DFT results

r²SCAN gives a neutral Nb-on-Co antisite (site 4 of 4) in Co$_8$NbMg$_3$ (P3m1, trigonal) (36 atoms per supercell) a density of electronic states g(E) within roughly 0.4 eV on either side of the Fermi level of 0.788 states/eV per atom, a spin polarization around the Fermi energy of -48.40 %, a net spin magnetic moment per cell of 34.18 μB and a maximum local spin moment of 1.833 μB.

vdW-DF gives a neutral Y vacancy (11-fold site) in Y6RuSb2 (P-62m) (27-atom cell) a density of electronic states g(E) within roughly 0.4 eV on either side of the Fermi level of 0.983 states/eV per atom.

LDA gives a neutral vanadium vacancy in V$_3$P (Pm$\bar{3}$n, cubic) (32 atoms per supercell) (remark: doubtful: the average over energy may be far from the value at the Fermi level itself, and can even change the other way) a density of electronic states g(E) within roughly 0.4 eV on either side of the Fermi level of 0.778 states/eV per atom.

BEEF-vdW predicts that Ru$_2$Ca$_2$O$_7$ (I4$_1$/amd, tetragonal) has a density of electronic states g(E) within roughly 0.4 eV on either side of the Fermi level of 0.781 states/eV per atom.

LAK gives a neutral Ca vacancy in Pb$_3$Ca (Pm$\bar{3}$m, cubic) (32 atoms per supercell) (remark: doubtful) a density of electronic states g(E) within roughly 0.4 eV on either side of the Fermi level of 0.551 states/eV per atom.

MGGAC gives Pd$_2$Si (Fm$\bar{3}$m, cubic) a density of electronic states g(E) within roughly 0.4 eV on either side of the Fermi level of 0.449 states/eV per atom.

PBEsol predicts that Pd incorporated on the Pt sublattice in PtCo$_7$ (Fm$\bar{3}$m, cubic) (1 of 4 replaced) has a density of electronic states g(E) within roughly 0.4 eV on either side of the Fermi level of 1.134 states/eV per atom, a spin polarization around the Fermi energy of -63.22 %, a net spin magnetic moment per cell of 48.32 μB and a maximum local spin moment of 1.799 μB.

HISS predicts that Al$_7$Ti (C2/m, monoclinic) has a density of electronic states g(E) within roughly 0.4 eV on either side of the Fermi level of 0.383 states/eV per atom.

PBEsol predicts that a neutral Au-on-Pd antisite in Au$_3$PdMn$_2$ (Cmmm, orthorhombic) (36 atoms per supercell) has a density of electronic states g(E) within roughly 0.4 eV on either side of the Fermi level of 0.527 states/eV per atom, a net spin magnetic moment per cell of 0.000 μB and a maximum local spin moment of 3.968 μB.

HSEsol gives monoclinic WP$_2$ a density of electronic states g(E) within roughly 0.4 eV on either side of the Fermi level of 0.199 states/eV per atom.

PBEsol gives CuMgCa (Pbcm, orthorhombic) a density of electronic states g(E) within roughly 0.4 eV on either side of the Fermi level of 0.514 states/eV per atom.

PBEsol predicts that a neutral H interstitial in hcp Ru (P63/mmc) (36-atom cell) has a density of electronic states g(E) within roughly 0.4 eV on either side of the Fermi level of 0.747 states/eV per atom.

MS2 predicts that L12 Rh$_3$Ti has a density of electronic states g(E) within roughly 0.4 eV on either side of the Fermi level of 0.782 states/eV per atom.

r2SCAN+SOC gives Zn$_2$RhTi$_3$ (P4mm, tetragonal) a density of electronic states g(E) within roughly 0.4 eV on either side of the Fermi level of 0.658 states/eV per atom.

HSE06 gives a neutral As vacancy (site 1 of 2) in Ca$_8$As$_5$S (I$\bar{4}$, tetragonal) (28 atoms per supercell) a density of electronic states g(E) within roughly 0.4 eV on either side of the Fermi level of 0.100 states/eV per atom.

LDA gives Lu substituting for La in LaYIrZn (F-43m) (1 in 8) a density of electronic states g(E) within roughly 0.4 eV on either side of the Fermi level of 0.597 states/eV per atom.

PBEsol predicts that a neutral Sn-on-Pd antisite in SnPd$_2$Y (P6$_3$/mmc, hexagonal) (32 atoms per supercell) has a density of electronic states g(E) within roughly 0.4 eV on either side of the Fermi level of 0.481 states/eV per atom.

r2SCAN+D3(BJ) predicts that Nb$_4$TaGe$_3$ (I4/mcm, tetragonal) has a density of electronic states g(E) within roughly 0.4 eV on either side of the Fermi level of 0.494 states/eV per atom.

r²SCAN predicts that Pt2Ni3Cu (P4/mmm) has a density of electronic states g(E) within roughly 0.4 eV on either side of the Fermi level of 1.043 states/eV per atom, a spin polarization around the Fermi energy of -58.24 % and a maximum local spin moment of 0.949 μB.

PBEsol predicts that Ga incorporated on the Ge sublattice in CuGeAsS (R3m, rhombohedral) (1 of 13 replaced) has a density of electronic states g(E) within roughly 0.4 eV on either side of the Fermi level of 0.149 states/eV per atom.

HSE06 gives a neutral V vacancy in Ti3VN4 (Cmmm) (32-atom cell) a density of electronic states g(E) within roughly 0.4 eV on either side of the Fermi level of 0.299 states/eV per atom.

LDA predicts that a neutral As vacancy in nickeline (NiAs) (P6$_3$/mmc, hexagonal) (32 atoms per supercell) has a density of electronic states g(E) within roughly 0.4 eV on either side of the Fermi level of 0.603 states/eV per atom.

HSEsol predicts that In incorporated on the Mg sublattice in Zn$_4$Y$_3$Mg (R$\bar{3}$m, rhombohedral) (1 of 4 replaced) has a density of electronic states g(E) within roughly 0.4 eV on either side of the Fermi level of 0.466 states/eV per atom.

HSE03 gives Sr incorporated on the Ba sublattice in BiAg$_2$BaAs (P4/nmm, tetragonal) (1 of 8 replaced) a density of electronic states g(E) within roughly 0.4 eV on either side of the Fermi level of 0.220 states/eV per atom.

LDA gives Ti3Ir2CoInGaAl (Pm) a density of electronic states g(E) within roughly 0.4 eV on either side of the Fermi level of 0.630 states/eV per atom, a spin polarization around the Fermi energy of 0.95 % and a maximum local spin moment of 0.199 μB.

HSE06 predicts that Al$_3$GaN$_2$As$_2$ (P3m1, trigonal) has a density of electronic states g(E) within roughly 0.4 eV on either side of the Fermi level of 0.069 states/eV per atom.

LDA gives B20 AlPt a density of electronic states g(E) within roughly 0.4 eV on either side of the Fermi level of 0.229 states/eV per atom.

WC gives AlNb$_2$C MAX phase (P6$_3$/mmc, hexagonal) a density of electronic states g(E) within roughly 0.4 eV on either side of the Fermi level of 0.379 states/eV per atom.

LDA gives TiHf$_2$Mg$_2$ (I4/mmm, tetragonal) a density of electronic states g(E) within roughly 0.4 eV on either side of the Fermi level of 0.771 states/eV per atom.

HSE06 gives Co4Ru3Ni (P-4m2) a density of electronic states g(E) within roughly 0.4 eV on either side of the Fermi level of 0.403 states/eV per atom, a spin polarization around the Fermi energy of -25.50 % and a maximum local spin moment of 2.114 μB.

r2SCAN+SOC gives Au incorporated on the Ag sublattice (11-fold site) in Cu$_2$Ag$_3$La$_2$ (C2/m, monoclinic) (1 of 12 replaced) a density of electronic states g(E) within roughly 0.4 eV on either side of the Fermi level of 0.588 states/eV per atom.

r2SCAN+D3(BJ)+SOC predicts that a neutral S interstitial in NbSnS2Se2 (P-3m1) (24-atom cell) has a density of electronic states g(E) within roughly 0.4 eV on either side of the Fermi level of 0.238 states/eV per atom.